Calculated properties

In$_3$AlP$_2$As$_2$ (space group Cmm2, orthorhombic) by DFT (LDA) → m$_e$* 0.04 mₑ
rock-salt lead polonide, neutral Pb vacancy, 32-atom supercell, Po-rich conditions by DFT (PBEsol) → formation energy E$_f$ 1.35 eV
aluminum oxide (space group C2/c, monoclinic), (010) surface, film thickness 11.5 Å by DFT (r2SCAN) → CBM depth below vacuum 3.09 eV; vs experiment: Al2O3 (phase not stated): electron affinity = 1.92 eV
Mg$_{14}$CuBi (space group P-6m2, hexagonal), substitutional Al on the Mg site (next to 12 Mg), dopant: Al, 2.38% by DFT (r2SCAN) → lattice parameter a 6.294 Å, c-axis length 10.16 Å, average nearest-neighbor distance at the 12-coordinate dopant site 3.097 Å, lattice volume change on a per-atom basis -0.769 %
K$_5$Na$_3$O$_4$ (space group Imm2, orthorhombic) by r2SCAN+rVV10 (remark: doubtful: it includes the strain energy of another functional's geometry) → mixing enthalpy with respect to P42/mnm K$_2$O and P42/mnm Na$_2$O 17.64 meV/atom
Y$_4$GaTeSe$_2$ (space group P2/m, monoclinic), neutral Ga-on-Te antisite, 32 atoms per supercell by hybrid DFT (HSE06) → DOS within ~0.4 eV of E$_F$ 0.284 states/eV per atom
La$_2$HfZrPt$_2$ (space group Ibam, orthorhombic), (001) surface, film thickness 9.3 Å by HISS → DOS within ~0.2 eV of E$_F$ 0.819 states/eV per atom
Na$_2$PtSe$_2$ (space group Cmc2$_1$, orthorhombic) by DFT (PBEsol) → theoretical E$_g$ 0.80 eV
La$_2$Au$_4$GaSi$_3$ (space group P-4m2, tetragonal), neutral La-on-Au antisite (site 1 of 3), 30 atoms per supercell by DFT (r2SCAN) → average outward breathing displacement of the defect's nearest neighbours 0.271 Å, maximum host-atom displacement 0.278 Å
Pt$_4$Cu$_3$Al (space group C2/m, monoclinic), substitutional Co on the Pt site, substitution level 1/16 by r2SCAN+rVV10 → DOS within ~0.4 eV of E$_F$ 0.405 states/eV per atom, DOS spin polarization near E$_F$ -7.16 %, net spin magnetic moment per cell 2.199 μ_B, maximum site-projected spin moment 2.004 μ_B
Ni5Au (space group Cmmm) by DFT (PBEsol) → B$_0$ 216 GPa
Ti$_4$SiC$_2$ (space group Cmcm, orthorhombic) by DFT (LDA) → ΔE$_f$ -0.88 eV per atom
CdHg$_2$Se$_2$Te (space group Cmc2$_1$, orthorhombic) by DFT (r2SCAN) → mean atomic volume 31.3 Å^3/atom
Cr$_4$AgZnS$_8$ (space group I-4m2, tetragonal) by vdW-DF-C09 → DOS within ~0.4 eV of E$_F$ 0.347 states/eV per atom, DOS spin polarization near E$_F$ 87.58 %, maximum site-projected spin moment 2.680 μ_B
GdCuCd (space group P-62m, hexagonal), (10-10) surface, film thickness 6.4 Å by DFT (PBEsol) → net spin moment 2.47 μ_B/atom
ScZr$_5$N$_6$ (space group C2/m, monoclinic), (010) surface, film thickness 14.5 Å by DFT (PBEsol) → theoretical E$_g$ 0.00 eV
distrontium silicide (space group Pnma, orthorhombic), (110) surface, film thickness 4.3 Å by hybrid DFT (HSE06) (remark: doubtful) → valence band maximum below the vacuum level 2.20 eV
AuAsO$_4$ (space group I-4, tetragonal), (100) surface, film thickness 9.0 Å by hybrid DFT (HSE06) → theoretical E$_g$ 3.38 eV
Nb$_3$VB$_4$ (space group Cm, monoclinic) by r2SCAN-L (remark: doubtful: it includes the strain energy of another functional's geometry) → ΔE$_f$ -0.76 eV per atom
Sr2ZnSi2O7 (space group P-421m), Sb substituting for Zn, 1 in 4 by HSE03 → theoretical E$_{LUMO}$ − E$_{HOMO}$ 1.697 eV, net spin magnetic moment per cell 1 μ_B, maximum site-projected spin moment 0.197 μ_B
Cr$_2$Pd$_3$Pt$_3$ (space group Fmmm, orthorhombic) by MACE-MPA-0 (machine-learned potential) → B$_0$ 202 GPa
Ti$_3$IrCo$_2$ (space group P4/mmm, tetragonal), (110) surface, film thickness 8.3 Å by DFT (PBEsol) (remark: doubtful) → net spin moment 0.00 μ_B/atom
In$_4$BiSb$_3$O$_8$ (space group R-3m, rhombohedral) by HSEsol (remark: doubtful) → DOS within ~0.4 eV of E$_F$ 0.141 states/eV per atom
TaCu$_2$Al (space group P4mm, tetragonal) by hybrid DFT (HSE06) → theoretical E$_g$ 0.00 eV